gas-phase reaction Sn(thd)2 → Sn(thd) + thd, thd: 2,2,6,6-tetramethyl-3,5-heptanedionato by ωB97M(2)//PBE0-D3(BJ) (remark: not checked against measurements) -> ΔH_diss(298 K) of the bond 377.9 kJ mol⁻¹
perovskite SrTiO3 with 1 Ba for Sr in 4 formula units, (110) film at 0% biaxial strain, space group Pm by HSE06 on r²SCAN+rVV10 geometries (remark: not checked against measurements; for one orientation of the dopants) -> calculated VBM–CBM gap 3.52 eV
TiN(111), with a full layer of NH in the places of the next N, reaction N-H* + MoO2Cl2 → N-MoO2Cl* + HCl (first ligand exchange), 0.93 nm² cell by transition-state theory on r²SCAN+rVV10 (remark: this method missed its lab check on barriers; a lower path may exist; other bonds change too; the path was followed in a higher electronic state) -> decadic logarithm of the rate per available site in 1/s, from the gas phase over the barrier, at 1 Torr and 300 °C -0.1, decadic logarithm of the rate per available site in 1/s, from the gas phase over the barrier, at 1 Torr and 400 °C 0.0, log10 k_ads→TS (k in s⁻¹) at 100 °C -3.7, log10 k_ads→TS (k in s⁻¹) at 200 °C -0.5, log10 k_ads→TS (k in s⁻¹) at 300 °C 1.6, log10 k_ads→TS (k in s⁻¹) at 400 °C 3.0
gas-phase reaction GeMe2(NMe2)2 → GeMe(NMe2)2 + Me by PBE0-D3(BJ) -> interatomic distance from germanium to the carbon atom of the leaving ligand in the reactant 1.948 Å, total Wiberg-Mayer bond order to the leaving ligand 0.87, relaxed bond force constant k_relaxed for the bond that dissociates 255 N/m, q_Bader(LG), reactant (LG = leaving group) -0.39 e, ΔE_elec for dissociation into unrelaxed fragments 368 kJ mol⁻¹
isolated V atom on unsupported graphene with a divacancy whose rim has 4 C sites occupied by N by RPBE on r²SCAN+rVV10 geometries (remark: not checked against measurements; leaving the opening costs more) -> ΔE‡ for passage through the sheet, relative to the landing site 0.26 eV
reaction NiCp(NO)* → Ni(cyclo[CCHCHCHCH])(NO)* + H* on Ni/Si-terminated NiSi(111) by harmonic transition-state theory on rev-vdW-DF2 (remark: this method missed its lab check on barriers) -> log10(k1/s⁻¹), forward step, T = 200 °C -2.9, log10(k1/s⁻¹), forward step, T = 300 °C -0.2, log10(k1/s⁻¹), forward step, T = 400 °C 1.8, log10 of the site-normalized backward rate constant in s⁻¹ at unit coverages, 300 °C -1.4, log10 of the reaction probability per incident gas molecule at 300 °C 0.0
SiCl2 on the Si-terminated IrSi(011) surface (axes b < a < c) by rev-vdW-DF2 (remark: some starts fell apart, so it may be short-lived) -> shortest adsorbate-to-substrate Si–Ir bond distance 2.33 Å, maximum Cl–Si bond distance in the adsorbate 2.10 Å
amorphous In-Ga-Zn-O (In:Ga:Zn = 5:1:3), O atom (bonded to 2 In and 1 Zn; 3.38 Å from the defect) at interstitial H (charge -1; as a hydroxyl; nearest metals In at 2.5 Å, In at 2.6 Å, In at 2.6 Å, In at 2.7 Å and Zn at 3.4 Å) by r²SCAN (remark: not checked against measurements; a learned potential made the glass; it may ionize in a larger cell; metals trap two of the electrons, and in HSE06 such forms are almost never as stable as charge +1; includes a lasting rearrangement of the glass; without the cell's charged background, about 0.2 eV higher per unit of positive charge; with the core hole its sign may differ) -> initial-state O 1s binding energy relative to the average for oxygen in the defect-free film -0.32 eV, initial-state O 1s core-level shift (CLS) from the same atom's binding energy in the pristine structure 0.53 eV
the aqueous equilibrium [PbF3]⁻ + F⁻ ⇌ [PbF4]²⁻ by DLPNO-CCSD(T)/CBS//B3LYP-D4 plus ωB97M-V/SMD solvation with no outer waters (remark: the same calculation in ωB97M-V/SMD missed its lab check; the method's mean absolute error on like measurements is 9.5 log units) -> log stability constant (log₁₀ K) at 25 °C 0.8
OH-terminated β-Ga2O3(010) with 5.8 terminal OH/nm² plus 5.8 bridging OH/nm², reaction O-H* + Hf(NEtMe)4 → O-Hf(NEtMe)3* + HNEtMe (first ligand exchange), A = 1.37 nm² per surface cell by RPBE//r²SCAN+rVV10 (remark: not checked against measurements) -> ΔE_ads before reaction (negative if bound) 1.16 eV, reaction energy with both reactants and products at infinite separation -0.22 eV, energy of the separated products relative to the separated reactants, at the best site found -0.13 eV, ΔE_rxn from the separated reactants to the adsorbed products, prior to desorption 0.67 eV, desorption energy of the gaseous product -0.88 eV
uncharged aqueous species [MoO2(C7H5O3)(OH)(H2O)], distorted octahedral, singlet, ligand bound by 1 carboxyl O and 1 phenolic O, protonated at carboxyl O; ligand, in any protonation state: salicylate by B3LYP-D4/C-PCM with no outer waters -> highest ν_harm 3830 cm-1
dissociation of gas-phase SiFBrI⁺ into SiBrI⁺ and F by ωB97M-V//ωB97X-D3(BJ) (remark: not checked against measurements) -> fragmentation energy at 0 K 5.88 eV